DFT results

With DFT (PBEsol), we obtain for a neutral missing Cu atom (v(Cu)) in TiCuAl (I4mm) (vs. pure elements, 27 atoms/cell) a formation energy E_f of 1.22 eV.
With MACE-MPA-0 (machine-learned potential), we obtain for a neutral missing Ag atom (v(Ag)) (site 2 of 2) in TiAg3Zn12 (P4/mmm) (vs. pure elements, 32 atoms/cell) a formation energy E_f of 0.55 eV.
With DFT (PBEsol), we obtain for Ca2Al3 (Fdd2) a volume per atom of 23.8 Å3/atom.
With evGW0@PBEsol, we obtain for MgZn3SeTe3 (Pmm2) a computed electronic band gap of 2.49 eV.
Calculations on a neutral missing Cr atom (v(Cr)) in Cr2RhN (P-6m2) (vs. pure elements, 36 atoms/cell) with DFT (PBEsol) yield a formation energy E_f of 2.59 eV.
Calculations on the RbCoBiCl6(11-20) surface (P312) (d_slab = 6.7 Å) with r²SCAN+rVV10 yield a net spin moment of 0.33 μB per atom.
With r2SCAN meta-GGA, we obtain for Cu substituting for Ni (site 2 of 5) in MnFe5CoNi5 (P4mm) (20% Cu) (remark: doubtful: it relaxed to a cell whose proportions differ from the given one's by over 8%) a density of electronic states g(E) within roughly 0.4 eV on either side of the Fermi level of 0.655 states/eV per atom, a near-EF spin polarization of -55.79 %, a net spin magnetisation per cell of 22.98 μ_B and a maximum spin magnetic moment on a single atom of 3.527 μ_B.
Calculations on GaSi2GeC3N (Pm) with HSE06 hybrid DFT yield a D_calc of 4.746 g/cm^3, an average nearest-neighbour interatomic distance of 1.874 Å, a unit-cell edge length a of 5.124 Å, a lattice constant b of 3.127 Å, a unit-cell parameter c of 5.428 Å and a cell angle beta (conventional cell) of 90.27 deg.
With vdW-DF3-opt1, we obtain for the (010) surface of Zr2Ti2C3 (C2/m) (6.5 Å film) a density of electronic states g(E) within roughly 0.2 eV on either side of the Fermi level of 0.706 states/eV per atom.
Calculations on Sc4ZrRh5 (P4/mmm) with HSE03 yield a computed electronic band gap of 0.00 eV.
Calculations on a neutral Al-on-Ga antisite in GaAlN2 (P4/nmm) (32-atom cell, from the pure elements) with SCAN+rVV10 yield a formation energy E_f of -2.70 eV.
Calculations on the Ba3RuN3(0001) surface (P6_3/m) (d_slab = 8.2 Å) with DFT-LDA yield a computed electronic band gap of 0.00 eV.
With HSE06 hybrid DFT, we obtain for the (11-20) surface of PdSn (P63/mmc) (8.1 Å film) a workfunction of 4.38 eV.
With MACE-MPA-0 (machine-learned potential), we obtain for the (111) surface of USn3 (Pm-3m) (7.9 Å film) (remark: not the ground state) an E_surf of 0.71 J/m2.
Calculations on LaY2RhPd2Sn3 (Amm2) with HSE06 hybrid DFT yield a density of electronic states g(E) within roughly 0.2 eV on either side of the Fermi level of 0.352 states/eV per atom.
With rev-vdW-DF2, we obtain for SnHgSe2 (R3m) a volume per atom of 30.7 Å3/atom.
Calculations on a neutral Cu-on-Rh antisite in MgRhCu2 (P4/mmm) (32-atom cell, from the pure elements) with HSE06 hybrid DFT (remark: doubtful: it includes the strain energy of another functional's geometry) yield a formation energy E_f of 0.37 eV.
With r2SCAN meta-GGA, we obtain for a neutral missing Te atom (v(Te)) in Zr2N2Te (P-3m1) (vs. pure elements, 30 atoms/cell) a formation energy E_f of 2.23 eV.
With BEEF-vdW, we obtain for MgCd4Se5 (I-4) an average electron effective mass of 0.10 m_e.
Calculations on a sheet of CdGeBr4 (C2/m) (1 layer) with GW (G0W0@r²SCAN) yield a computed electronic band gap of 4.89 eV.
With HSE06 hybrid DFT, we obtain for RhPSe (P213) a computed electronic band gap of 1.92 eV.
Calculations on the (100) surface of Cu8Si (I4/mmm) (3.8 Å film) with HSE12 (remark: doubtful: it includes the strain energy of another functional's geometry) yield an E_surf of 1.49 J/m2.
Calculations on Cu4Al4TeSe3S4 (P1) with r²SCAN-L (remark: doubtful: it includes the strain energy of another functional's geometry) yield a mixing enthalpy with respect to P-4 CuAlSeS and P-4 CuAlTeS of 4.175 meV/atom.
With DFT (PBEsol), we obtain for the CaMnSb2(100) surface (P4/nmm) (d_slab = 8.6 Å) (remark: not the ground state) a workfunction of 3.72 eV.